Simulation summary

## O_i near the a-ZrO₂/a-Al₂O₃ interface, 5.1 Å inside a-Al₂O₃ from interface 2, coordinated by 2 O (q = +2) or 3 Al (q = -2)
DFT-r2SCAN results
remark: one site in one model; a metastable level in HSE06; the defect moves or rebonds away from this site; the same calculation in HSE06 missed its lab check
transition level above valence band of amorphous ZrO2 (0/-1): 1.29 eV